Computed values

Mn5Pd (Amm2) was studied in r2SCAN, where its density equals 9.430 g/cm³, its mean distance to the nearest neighbour equals 2.435 Å, its lattice constant a equals 4.011 Å, its lattice constant b equals 2.524 Å, its lattice constant c equals 13.26 Å and its mean distance from the Pd site to its 12 nearest neighbours equals 2.563 Å.

Co13Cr3 (Amm2) was studied in PBEsol (remark: doubtful), where its density equals 9.300 g/cm³, its mean distance to the nearest neighbour equals 2.406 Å, its lattice constant a equals 6.898 Å, its lattice constant b equals 6.892 Å, its lattice constant c equals 6.926 Å and its mean distance from the Co site to its 12 nearest neighbours equals 2.442 Å.

Within HSE06, MoCa2SrN4 (Pmn21) (under 8 GPa pressure) is found to have a density of 4.664 g/cm³, a mean distance to the nearest neighbour of 2.053 Å, a shortest distance from Sr to its first shell of neighbours of 2.513 Å, a longest distance from Sr to its first shell of neighbours of 2.763 Å and a change in volume of -18.43 %.

Within PBEsol, ZnCu2Re (P4/mmm) is found to have a density of 12.45 g/cm³, a mean distance to the nearest neighbour of 2.573 Å, a lattice constant a of 2.573 Å, a lattice constant c of 7.628 Å and a mean distance from the Re site to its 12 nearest neighbours of 2.641 Å.

Nb2WRe5 (Imm2) was studied in r2SCAN, where its density equals 17.29 g/cm³, its mean distance to the nearest neighbour equals 2.687 Å, its lattice constant a equals 3.140 Å, its lattice constant b equals 4.424 Å, its lattice constant c equals 17.98 Å and its mean distance from the Re site to its 8 nearest neighbours equals 2.730 Å.

W4V2C3N3 (P3m1) was studied in r2SCAN, where its density equals 12.85 g/cm³, its mean distance to the nearest neighbour equals 2.140 Å, its lattice constant a equals 2.864 Å, its lattice constant c equals 16.66 Å and its mean distance from the V site to its 6 nearest neighbours equals 2.142 Å.

Within r²SCAN+D3(BJ), ZrSb2O6F2 (P-3m1) is found to have a density of 4.866 g/cm³, a lattice constant a of 6.111 Å and a lattice constant c of 4.945 Å.

Within PBEsol, Se (Pm-3m) is found to have a density of 6.065 g/cm³, a mean distance to the nearest neighbour of 2.786 Å, a lattice constant a of 2.786 Å and a mean distance from the Se site to its 6 nearest neighbours of 2.786 Å. Experiment gives Se (P3121) a density of 4.809 g/cm³ (299 K).

Al2PtCo3Cu2 (Pmmm) was studied in r2SCAN, where its density equals 9.347 g/cm³, its mean distance to the nearest neighbour equals 2.491 Å, its lattice constant a equals 3.706 Å, its lattice constant b equals 3.850 Å, its lattice constant c equals 6.883 Å and its mean distance from the Cu site to its 12 nearest neighbours equals 2.595 Å.

HfTiZr4Si4 (P4/m) was studied in r2SCAN, where its density equals 6.457 g/cm³, its mean distance to the nearest neighbour equals 2.621 Å, its lattice constant a equals 6.965 Å and its mean distance from the Si site to its 9 nearest neighbours equals 2.740 Å.

HgAsN (P3m1) was studied in PBEsol, where its density equals 9.123 g/cm³, its mean distance to the nearest neighbour equals 2.299 Å, its lattice constant a equals 2.964 Å, its lattice constant c equals 6.928 Å and its mean distance from the N site to its 3 nearest neighbours equals 1.967 Å.

Al2Ni3Cr (Cmmm) was studied in PBEsol, where its density equals 6.661 g/cm³, its mean distance to the nearest neighbour equals 2.464 Å, its lattice constant a equals 4.058 Å, its lattice constant b equals 12.19 Å, its lattice constant c equals 2.843 Å and its mean distance from the Ni site to its first shell of neighbours equals 2.605 Å.

SiNiGe (Pnma) was studied in r2SCAN, where its density equals 6.169 g/cm³, its mean distance to the nearest neighbour equals 2.346 Å, its lattice constant a equals 7.010 Å, its lattice constant b equals 3.874 Å, its lattice constant c equals 6.320 Å and its mean distance from the Ni site to its 9 nearest neighbours equals 2.448 Å.

Within PBEsol, Co2SrGeP (Fmm2) (atomic ordering with Fmm2 symmetry) is found to have a density of 6.326 g/cm³, a mean distance to the nearest neighbour of 2.402 Å, a lattice constant a of 5.492 Å, a lattice constant b of 16.41 Å and a lattice constant c of 10.80 Å.

Within r2SCAN, Sc2TaVO8 (Amm2) is found to have a density of 4.553 g/cm³, a mean distance to the nearest neighbour of 1.822 Å, a lattice constant a of 6.534 Å, a lattice constant b of 5.850 Å, a lattice constant c of 8.584 Å and a mean distance from the Ta site to its 4 nearest neighbours of 1.852 Å.

CsCuBr2 (P4/nmm) was studied in PBEsol, where its density equals 4.876 g/cm³, its mean distance to the nearest neighbour equals 2.750 Å, its lattice constant a equals 4.993 Å, its lattice constant c equals 9.731 Å and its mean distance from the Cu site to its 5 nearest neighbours equals 2.603 Å.